DFT results

- the gas-phase ion-pair formation e⁻ + C2H → CH⁺ + C⁻ + e⁻, parent molecule: ethynyl radical: ωB97M-V//ωB97X-D3(BJ) (remark: not checked against measurements) thermodynamic threshold (T = 0 K) 16.79 eV
- gas-phase electron-impact dissociative ionization BH$_2$(AsH$_3$) + e⁻ → AsH$_3$⁺ + BH$_2$ + 2e⁻: PBE0-D3(BJ)//ωB97X-D3(BJ) (remark: not checked against measurements; the neutral has a lower form) thermodynamic threshold (T = 0 K) 10.94 eV
- the gas-phase dissociative electron attachment e⁻ + InH2(OEt) → InH2 + OEt⁻: CCSD(T)//ωB97X-D3(BJ) (remark: not checked against measurements) thermodynamic threshold (T = 0 K) 1.78 eV
- gas-phase dissociative ionization e⁻ + BMe(NH3) → BMe + NH3⁺ + 2 e⁻: B2GP-PLYP-D3(BJ)//ωB97X-D3(BJ) (remark: not checked against measurements) thermodynamic threshold (T = 0 K) 10.38 eV
- the gas-phase dissociative ionization e⁻ + GeH(OH) → GeH + OH⁺ + 2 e⁻: B2GP-PLYP-D3(BJ)//ωB97X-D3(BJ) (remark: not checked against measurements) thermodynamic threshold (T = 0 K) 17.21 eV
- gas-phase dissociative electron attachment e⁻ + Ir(Me-amd)(CO) → Ir(CO) + Me-amd⁻, Me-amd: N,N'-dimethylacetamidinato: PBE0-D3(BJ)//ωB97X-D3(BJ) (remark: not checked against measurements) thermodynamic threshold (T = 0 K) 1.93 eV
- Br atom elimination from SnBrI$_3$ upon gas-phase electron capture to leave the SnI$_3$⁻ anion: ωB97M-V//ωB97X-D3(BJ) (remark: not checked against measurements) thermodynamic threshold (T = 0 K) -1.10 eV
- the gas-phase dissociative electron attachment e⁻ + ScCl3(CO) → ScCl3⁻ + CO: B2GP-PLYP-D3(BJ)//ωB97X-D3(BJ) (remark: not checked against measurements) thermodynamic threshold (T = 0 K) -1.05 eV